DFT results

trigonal Mg₂Zn₂S₃Se (P3m1), biaxially strained by +1.6% in the (0001) plane
functional: PBEsol
cell length a: 4.007 Å
c: 12.70 Å
theoretical density: 3.333 g/cm3
mean nearest-neighbour (NN) spacing: 2.404 Å
shortest S nearest-neighbour distance: 2.327 Å
longest S bond length in the first coordination shell: 2.460 Å

Ag2CuNbO4 (P-6m2)
functional: PBEsol
theoretical density: 6.927 g/cm3
mean nearest-neighbour (NN) spacing: 2.039 Å
cell length a: 3.416 Å
c: 10.35 Å
mean Ag-site bond distance (CN = 3): 2.358 Å

Sn2S2SeTe (P3m1), P3m1 order with 40% unlike pairs
functional: LDA
DOS within ~0.4 eV of E_F: 0.270 states/eV per atom

monoclinic CoMn₃Te₄ (C2/m)
functional: r2SCAN
remark: doubtful: it includes the strain energy of another functional's geometry
formation enthalpy: -0.35 eV atom⁻¹

hcp aluminium (P6₃/mmc), biaxially strained by -1% in the (0001) plane
functional: PBE
DOS within ~0.2 eV of E_F: 0.423 states/eV per atom
mean magnitude of the group velocity on the Fermi surface: 14.75 10⁵ m/s
direction-averaged in-plane stress σ_ip (positive for tension): -1.323 GPa

trigonal CsAg₃O₂ (P-3m1)
functional: MACE-MPA-0 (machine-learned potential)
volume per atom: 27.5 A^3/atom

Cd4ZnSe5 (I-4m2), -0.8% uniaxial strain along [001]
functional: mBJ
directional harmonic mean hole mass ⟨1/m_h*⟩⁻¹: 0.425 m0

InBNAs (P-6m2)
functional: PBE+D3(BJ)
single-crystal elastic constant C33: 23.08 GPa
single-crystal elastic constant C44: 1.57 GPa
Poisson's ratio (Voigt–Reuss–Hill average): 0.328

tetragonal niobium oxide trichloride (P4₂/mnm)
functional: HSE06@PBE
calculated band gap: 4.02 eV

cubic Cd₃PbS₄ (Pm-3m)
functional: r2SCAN
volume per atom: 21.9 A^3/atom

Mg2Bi (P6/mmm)
functional: SevenNet-0 (machine-learned potential)
remark: doubtful: it relaxed to a cell whose proportions differ from the given one's by over 8%; without LO-TO splitting
highest-frequency Γ mode without LO–TO splitting: 196 cm^-1

In2Ga2SSe3 (P3m1), -1.2% biaxial strain in the (0001) plane
functional: PBE+D3(BJ)
calculated direct gap E_g,dir: 0.805 eV

antimony(III) sulfide, sheet, uniaxial strain ε_xx = -1.6%, x ∥ shortest lattice vector
functional: PBE+D4
electron affinity: 4.91 eV

tetragonal La₂MoFeSi₂ (P-4m2)
functional: PBE
volume per atom: 21.3 A^3/atom

GaAl2P2As (Cm)
functional: SevenNet-0 (machine-learned potential)
formation enthalpy: -0.53 eV atom⁻¹

orthorhombic NbTa (Cmmm), using the NbW cell parameters
functional: PBE
calculated band gap: 0.00 eV

orthorhombic Mg₆SeTe₅ (Cmmm), biaxially strained by +1.6% in the (001) plane
functional: PBEsol
calculated direct gap E_g,dir: 0.463 eV

ScInYN3 (P-3m1)
functional: PET-OMAD-S (machine-learned potential)
single-crystal elastic constant C44: 99.42 GPa
Poisson's ratio (Voigt–Reuss–Hill average): 0.239
v_L (polycrystal): 7.087 km s⁻¹
S-wave velocity of the polycrystalline material: 4.149 km s⁻¹
θ_D from the mean sound velocity: 587.9 K

monoclinic V₆CN₅ (P2/m), biaxially strained by +2% in the (001) plane
functional: LDA
calculated band gap: 0.00 eV

Ga4TeSe3 (P3m1), +1% uniaxial strain along [0001]
functional: GW (G₀W₀@PBE)
calculated direct gap E_g,dir: 1.256 eV

hexagonal ScFe₃Mn₃Sn₆ (P6mm)
functional: PBE
formation enthalpy: -0.10 eV atom⁻¹

orthorhombic BaSrAl₈ (Cmmm), +1.6% uniaxial deformation along [100]
functional: SevenNet-0 (machine-learned potential)
E_strained − E_unstrained: 0.480 meV atom⁻¹
uniaxial normal stress (compression negative): 0.409 GPa

CsCl-type RuSi (Pm-3m)
functional: PBE
remark: without LO-TO splitting
highest-frequency Γ mode without LO–TO splitting: 219 cm^-1

3R β-indium sesquiselenide, biaxially strained by +1.5% in the (0001) plane
functional: PBE+D3(BJ)
E_strained − E_unstrained: 3.464 meV atom⁻¹
direction-averaged in-plane stress σ_ip (positive for tension): 1.571 GPa

orthorhombic CdSbSnI (Pmmn)
functional: PBEsol
theoretical density: 6.700 g/cm3
mean nearest-neighbour (NN) spacing: 3.059 Å
cell length a: 4.155 Å
lattice parameter b: 4.282 Å
c: 13.37 Å
mean I-site bond distance (CN = 4): 3.280 Å

rock-salt CaO (Fm-3m)
functional: revPBE+D3(BJ)
calculated direct gap E_g,dir: 4.157 eV
expt.: smallest direct gap 6.88 eV (NaCl type, single crystal, 2 K, direct gap at X point)

rhombohedral MgHgS₂ (R3m)
functional: PBEsol
wavenumber of the lowest-lying optical phonon at the Brillouin zone centre (negative if imaginary): 42.97 cm^-1

GeSnSSe₃, sheet
functional: PBEsol
remark: doubtful
electron affinity: 5.59 eV

Hf3TiAl2C2 (P3m1)
functional: LAK
DOS within ~0.2 eV of E_F: 0.291 states/eV per atom

W₂Mo₂S₅Se₃, sheet, +2.4% in-plane uniaxial strain perpendicular to the shortest lattice vector
functional: GFN1-xTB (tight binding)
directional harmonic mean hole mass ⟨1/m_h*⟩⁻¹: 1.326 m0
E_strained − E_unstrained: 4.849 meV atom⁻¹
uniaxial stress as force per unit width (positive for tension): 2.045 N/m

hexagonal tungsten(IV) sulfide (P6₃/mmc), biaxially strained by -2% in the (0001) plane
functional: PBE0@PBE
calculated band gap: 2.05 eV
expt.: unstrained WS2 (P63/mmc): band gap 1.35 eV (indirect)

IrNiCu (P3m1)
functional: PET-OMat-S (machine-learned potential)
wavenumber of the lowest-lying optical phonon at the Brillouin zone centre (negative if imaginary): 98.67 cm^-1